Compound & Space group & Case & Method & Remark & Result \\
\hline
Ba$_{3}$H$_{2}$Si$_{2}$O$_{6}$ (01$\bar{1}$5) & R$\bar{3}$m & - & r2SCAN+rVV10 & - & E$_{vac}$ − E$_{VBM}$ (semilocal DFT) 5.73 eV; electron affinity (semilocal DFT) 0.87 eV \\
LiRh$_{3}$Ga$_{2}$ & P$\bar{3}$m1 & neutral missing Li atom (v$_\text{Li}$) & r2SCAN & - & change in net magnetic moment per vacancy 0.00 μB \\
PbSnTe$_{2}$ & P2$_{1}$/m & - & r2SCAN+rVV10 & - & magnetization M 0.00 Bohr magnetons per atom \\
MgTi$_{3}$N$_{4}$ & Pm$\bar{3}$m & - & OFR2 & - & D$_{calc}$ 4.95 g/cm^3; density of states at the Fermi level 0.25 per eV per atom \\
SrNiO3 & Pnma & - & r2SCAN & - & magnetization M 0.00 Bohr magnetons per atom \\
Nb$_{2}$N$_{3}$ & Immm & - & r2SCAN & - & shear modulus G 110 GPa; elastic modulus 289 GPa \\
Rb$_{3}$MnRh$_{2}$Sn$_{5}$O$_{16}$ & P$\bar{1}$ & - & r2SCAN & with most of the surface rearranged & mean specific surface energy of the Wulff polyhedron 0.59 J/m²; flatness of the equilibrium crystal habit 2.51 \\
La2YO4Br & P4/mmm & - & r2SCAN & - & D$_{calc}$ 5.62 g/cm^3; formation energy with respect to competing phases 96 meV per atom; cohesive energy E$_{c}$ 6.59 eV per atom \\